DFT results

Q: What does DFT-r2SCAN give for Al2B3HO8 (space group No. 42)?
A: The compression modulus is 249 GPa.

Task: estimate the r²SCAN+rVV10 result for ZrWO5 (zirconium tungsten oxide) (space group No. 14).
Answer: cell volume per atom 12 Å³ per atom

Task: estimate the r²SCAN+U+rVV10 result for Cl3MoO (space group No. 113).
Answer: G 13 GPa and Young's modulus of elasticity 30 GPa

Task: estimate the r²SCAN+rVV10 result for TaCo2As3 (tantalum cobalt arsenide) (space group No. 31).
Answer: formation enthalpy -0.4 eV per atom